First-principles data

Within r2SCAN+U, LiCo2AlO4 (Cmmm) is found to have a net magnetic moment of 0.00 μB per atom.

Ir2W (Immm) was studied in DFT-r2SCAN, where its net magnetic moment equals 0.00 μB per atom.

Within DFT-r2SCAN, Al2O4Sr (P2_1) is found to have a net magnetic moment of 0.00 μB per atom.

LiBrO3·H2O (Cm) was studied in rev-vdW-DF2, where its net magnetic moment equals 0.00 μB per atom.

C2CsO6Sc (R-3m) was studied in DFT-r2SCAN, where its net magnetic moment equals 0.00 μB per atom.

Br6Pb2Sn (I4/mmm) was studied in r2SCAN+rVV10, where its net magnetic moment equals 0.00 μB per atom.

L12 Rh3Zr was studied in DFT-r2SCAN, where its net magnetic moment equals 0.00 μB per atom.

Within r2SCAN+rVV10, MoO3·H2O (P2_1/c) is found to have a net magnetic moment of 0.00 μB per atom.